When the reaction Si-H* + Hf(NMe2)4 → Si-Hf(NMe2)3* + HNMe2 (ligand exchange on a hydrogen-ended surface) on H-terminated Si₀.₅Ge₀.₅(100)-(2×1) with one H per dimer atom (1.22 nm² cell) is calculated with transition-state theory on ωB97M-V//r2SCAN+rVV10 (remark: not checked against measurements; a lower path may exist; one random arrangement of the alloy), the log10 of the surface reaction rate constant in s⁻¹, starting from the adsorbed state, at 100 °C is 2.4, the log10 of the surface reaction rate constant in s⁻¹, starting from the adsorbed state, at 200 °C is 4.6, the log10 of the surface reaction rate constant in s⁻¹, starting from the adsorbed state, at 300 °C is 6.1 and the log10 of the surface reaction rate constant in s⁻¹, starting from the adsorbed state, at 400 °C is 7.1.